{"formula": "Li3CrH7", "sg": "Cm", "xc": "HSE06", "calculated band gap [eV]": 3.99}
{"formula": "C10H22Br2N2", "sg": "C2/c", "xc": "r2SCAN + spin-orbit coupling", "valence-band spin-splitting energy [meV]": 0.00, "k-linear spin-splitting coefficient of the valence band [eV Å]": 0.00, "spin-orbit-induced spin splitting in the conduction band [meV]": 0.00, "k-linear conduction-band spin-splitting coefficient [eV Å]": 0.00}
{"formula": "La2RuN3", "sg": "Immm", "xc": "r2SCAN", "V_zz at the La nucleus [×10²¹ V/m²]": 1.06, "lanthanum electric field gradient (EFG) asymmetry parameter": 0.75, "absolute value of the nuclear quadrupole coupling constant of lanthanum [MHz]": 5.28, "maximum lanthanum nuclear quadrupole resonance (NQR) frequency [MHz]": 1.06, "V_zz at the Ru nucleus [×10²¹ V/m²]": 15.9, "ruthenium electric field gradient (EFG) asymmetry parameter": 0.57}
{"formula": "CaNiRuAs2", "sg": "I-4m2", "xc": "r2SCAN", "imaginary part of the interband dielectric function at 0.5 eV": 72, "imaginary part of the interband dielectric function at 0.75 eV": 40, "imaginary part of the interband dielectric function at 1 eV": 22, "imaginary part of the interband dielectric function at 1.25 eV": 20, "imaginary part of the interband dielectric function at 1.5 eV": 17, "imaginary part of the interband dielectric function at 2 eV": 15}
{"formula": "CaSnSiS4", "sg": "P21/m", "xc": "r2SCAN+rVV10", "m*_h,b [m₀]": 0.59, "hole effective mass m_h* at 10° from the (001) normal [m₀]": 0.70, "hole band mass in a direction inclined at 10° to [100] [m₀]": 0.91}
{"formula": "Sr4Zn3F14", "sg": "P-62m", "xc": "r2SCAN + spin-orbit coupling", "valence-band spin-splitting energy [meV]": 0.00, "spin-orbit-induced spin splitting in the conduction band [meV]": 0.00}
{"formula": "MgPd5Ga2", "sg": "I4/mmm", "xc": "r2SCAN", "imaginary part of the interband dielectric function at 3 eV": 11, "imaginary part of the interband dielectric function at 5 eV": 6.1}
{"formula": "P11I3", "sg": "Cm", "xc": "r2SCAN+rVV10", "E_hull [meV/atom]": 62, "cohesive energy [eV per atom]": 3.06, "density [g/cm^3]": 3.27, "ΔE_f with SOC [eV per atom]": 0.042}
{"formula": "SrMgGaAl2", "sg": "Imm2", "xc": "r2SCAN", "resistivity–mean free path product along the worst axis [×10⁻¹⁶ Ω m²]": 41.0}
{"formula": "Pd6Cu5As", "sg": "Immm", "xc": "r2SCAN", "reflectance at 450 nm [%]": 53, "reflectance at 550 nm [%]": 59, "reflectance at 633 nm [%]": 62, "reflectance at 650 nm [%]": 63}
{"formula": "Sc4C3", "sg": "I-43d", "xc": "r2SCAN", "electron band mass [m₀]": 0.38}
{"formula": "TmFe2B2", "sg": "I4/mmm", "xc": "r2SCAN", "DOS at the Fermi level [per eV per atom]": 0.30}
{"formula": "PdCu2Ga2", "sg": "C2/m", "xc": "r2SCAN", "CIELAB lightness L*": 83, "CIE 1976 a* coordinate": 1, "CIELAB b*": 8, "CIELAB chroma C*": 8}
{"formula": "MgSnGeO5", "sg": "C2/c", "xc": "r2SCAN + spin-orbit coupling", "valence-band spin-splitting energy [meV]": 0.00, "k-linear spin-splitting coefficient of the valence band [eV Å]": 0.00, "spin-orbit-induced spin splitting in the conduction band [meV]": 0.00, "k-linear conduction-band spin-splitting coefficient [eV Å]": 0.00}
{"formula": "Y5ScAg6", "sg": "Cmmm", "xc": "r2SCAN", "cell volume per atom [A^3/atom]": 23.1}
{"formula": "KMnClF2", "sg": "P4/mmm", "xc": "HSE06", "max. abs. magnetic moment per Mn atom (within atomic spheres) [μB]": 4.24}